| Compound | Case | Theory | Remark | E_coads of both molecules before reaction (negative if bound) [eV] | ΔE (separated reactants → separated products) [eV] | ΔE_rxn (separated reactants → adsorbed products, before desorption) [eV] | ΔE_des for both gaseous products [eV] |
|---|---|---|---|---|---|---|---|
| amorphous SiO2 with 4.1 OH per nm² | etch step (*O)3Si(OH) + HF(g) + H2O(g) → (*O)3SiF + H2O(g) + H2O(g) (HF replacing OH, with H2O as the proton's relay), at a site where one Si atom starts bonded to O at 1.59, O at 1.61, O at 1.64, O at 1.65 Å, 1.45 nm² cell | rev-vdW-DF2//r2SCAN+rVV10 | not checked against measurements; one patch of a glass that a learned potential made; one site of one small amorphous model; the surface is metastable, as it has a lower form | -1.32 | -0.24 | -0.77 | 0.53 |